First-principles data

## ScLaO3 (space group P3m1, no. 156)
PBEsol results
CBM effective mass: 1.01 m_0

## Co2SiO4 (space group Fd-3m, no. 227), at 8 GPa
PBE results
net magnetization: 0.9 μB per atom

## Sn2Sb2Se5 (space group Cm, no. 8), -3% uniaxial strain along [100]
PBE results
strain energy: 4.206 meV/atom
uniaxial stress σ (positive in tension): -1.532 GPa

## AlInCdO4 (space group Imma, no. 74), +2.4% biaxial strain in the (001) plane
PBE results
directionally averaged hole effective mass (harmonic mean): 1.356 m_0
strain energy: 6.407 meV/atom
average in-plane normal stress (+ tensile, − compressive): 3.484 GPa

## SnBa3O4, ultrathin sheet
PW91 results
remark: doubtful
ionization potential (IP): 3.4 eV

## SnCdO2 (space group Imma, no. 74)
LDA results
remark: doubtful: it includes the strain energy of another functional's geometry
ΔHf: -1.2 eV atom⁻¹

## NiFeSe2 (space group P-4m2)
r2SCAN results
remark: not the ground state
calculated band gap: 0.0 eV

## PbCl2 (space group P4_2/mnm, no. 136), on the lattice of PbBr2
PBEsol results
incompressibility: 14 GPa
experimental value: unstrained PbCl2 (Pnma): bulk modulus = 34 GPa